{"compound": "surface reaction CNH2* → NH2* + C* on HfSi(210) terminated by silicon (axes b < c < a)", "method": "harmonic transition-state theory on RPBE//rev-vdW-DF2", "remark": "the surface itself rearranges", "log10 of the reverse rate constant in s⁻¹ at 300 °C, per site at unit coverages": 4.0}